Simulation summary

gaseous Se(NH2)(OiPr)⁺, doublet, cation of: amido(isopropoxo)selenium by ωB97X-D3(BJ) (remark: the ion is at best metastable) => distance between Se and N 1.749 Å, distance between Se and O 1.714 Å, angle subtended at Se by N and O 95 deg
gaseous Se(NEtMe)(OH)⁺, doublet, cation of: (ethylmethylamido)(hydroxo)selenium by ωB97X-D3(BJ) (remark: the ion is at best metastable) => distance between Se and N 1.775 Å, distance between Se and O 1.739 Å, angle subtended at Se by N and O 100 deg
gaseous Se(NH2)(OiPr)⁻, doublet, anion of: amido(isopropoxo)selenium by ωB97X-D3(BJ) => distance between Se and N 1.963 Å, distance between Se and O 2.138 Å, angle subtended at Se by N and O 154 deg
gaseous Se(NCO)2, name: bis(isocyanato)selenium by ωB97X-D3(BJ) => distance from central Se to ligand N 1.837 Å, angle subtended at Se by two N atoms 100 deg